Computed values

Within HSE06, a neutral Sn-on-Ca antisite (Sn_Ca) (site 1 of 4) in orthorhombic Ca7Sn2GeN2 (space group #65) (24 atoms per supercell) is found to have an average DOS within approximately ±0.4 eV of the Fermi level of 0.136 states/eV per atom.
Within HSE06, InB2P2As (space group P3m1) is found to have an average DOS within approximately ±0.4 eV of the Fermi level of 0.062 states/eV per atom.
Within PBEsol, a neutral Au-site vacancy (V_Au) in rhombohedral Mg4Rh2AuCu (space group #166) (32 atoms per supercell) is found to have an average DOS within approximately ±0.4 eV of the Fermi level of 0.377 states/eV per atom.
Heusler MnFe2Si was studied in MS-PBEl, where its average DOS within approximately ±0.4 eV of the Fermi level equals 0.719 states/eV per atom, its electron spin polarization in an energy window around EF equals 98.28 % and its max. atomic spin moment ms equals 2.591 Bohr magnetons.
famatinite Cu3SbS4 (space group I-42m) was studied in BEEF-vdW, where its average DOS within approximately ±0.4 eV of the Fermi level equals 0.294 states/eV per atom.
β-ZrSi (space group Cmcm) was studied in PBEsol, where its average DOS within approximately ±0.4 eV of the Fermi level equals 0.336 states/eV per atom.
N substituting for O in MgLa2NbO6 (space group R-3) (1 in 18) was studied in r²SCAN, where its average DOS within approximately ±0.4 eV of the Fermi level equals 0.220 states/eV per atom.
An In-for-Al substitution (In_Al) (15-fold site) in trigonal Nb3CrAl2C2 (space group #156) (1-in-8 replacement) was studied in r²SCAN, where its average DOS within approximately ±0.4 eV of the Fermi level equals 0.466 states/eV per atom.
Within r2SCAN+D3(BJ), a Ge-for-Al substitution (Ge_Al) in tetragonal TaPt6Al (space group #123) (1-in-4 replacement) is found to have an average DOS within approximately ±0.4 eV of the Fermi level of 0.342 states/eV per atom.
A Ga-for-Sn substitution (Ga_Sn) in orthorhombic ScCuSnSe2Te (space group #63) (1-in-6 replacement) was studied in r²SCAN, where its average DOS within approximately ±0.4 eV of the Fermi level equals 0.168 states/eV per atom.
Within HSEsol, a neutral Mo-on-Ti antisite (Mo_Ti) (site 3 of 3) in tetragonal Ti5MoZn4 (space group #123) (40 atoms per supercell) is found to have an average DOS within approximately ±0.4 eV of the Fermi level of 0.495 states/eV per atom.
Within EV93, a neutral Sc vacancy (site 2 of 2) in Sc3TiN4 (space group Cmmm) (32-atom cell) is found to have an average DOS within approximately ±0.4 eV of the Fermi level of 0.098 states/eV per atom.
Within r²SCAN, tetragonal Sc2Te (space group #129) is found to have an average DOS within approximately ±0.4 eV of the Fermi level of 0.803 states/eV per atom.
Within vdW-DF-C09, a neutral Rh-on-S antisite (Rh_S) (site 2 of 4) in kingstonite (Rh3S4) (42 atoms per supercell) is found to have an average DOS within approximately ±0.4 eV of the Fermi level of 0.344 states/eV per atom.
orthorhombic PtCo3Rh2Al6 (space group #38) was studied in PBEsol, where its average DOS within approximately ±0.4 eV of the Fermi level equals 0.472 states/eV per atom, its max. atomic spin moment ms equals 0.546 Bohr magnetons and its E_mix (ref. PtCo5Al6 and PtRh5Al6, both Cmmm) equals 16.93 meV per atom.
Within HSE06, CaYNi2As2 (space group P63/mmc) is found to have an average DOS within approximately ±0.4 eV of the Fermi level of 0.274 states/eV per atom.
Within PBEsol, W substituting for Ta (12-fold site) in Ta3B2 (space group P4/mbm) (1 in 18) is found to have an average DOS within approximately ±0.4 eV of the Fermi level of 0.253 states/eV per atom.
Zr2Ag (space group I4/mmm) was studied in r²SCAN, where its average DOS within approximately ±0.4 eV of the Fermi level equals 0.672 states/eV per atom.
Within r²SCAN, orthorhombic ZnInPO (space group #26) is found to have an average DOS within approximately ±0.4 eV of the Fermi level of 0.076 states/eV per atom.
Zr6PdIn (space group Pm-3) was studied in PBEsol, where its average DOS within approximately ±0.4 eV of the Fermi level equals 1.043 states/eV per atom.
Mg3Pd4Al2 (space group P-3m1) was studied in HSE06, where its average DOS within approximately ±0.4 eV of the Fermi level equals 0.318 states/eV per atom.
An As-for-Se substitution (As_Se) (site 8 of 9) in trigonal VPt4SSe9 (space group #156) (1-in-27 replacement) was studied in r2SCAN+rVV10 (remark: doubtful: the cells may differ in a second way, such as a distortion that only some of them made, so their differences needn't come from the stated change), where its average DOS within approximately ±0.4 eV of the Fermi level equals 0.265 states/eV per atom, its electron spin polarization in an energy window around EF equals 39.37 %, its total spin magnetic moment of the cell equals 4.019 Bohr magnetons and its max. atomic spin moment ms equals 1.609 Bohr magnetons.
Within optB88-vdW, an As-for-Sb substitution (As_Sb) in hexagonal Zr6IrSb2 (space group #189) (25% As doping) is found to have an average DOS within approximately ±0.4 eV of the Fermi level of 0.837 states/eV per atom.
Within LDA, Rh5Si3 (space group Pbam) is found to have an average DOS within approximately ±0.4 eV of the Fermi level of 0.476 states/eV per atom.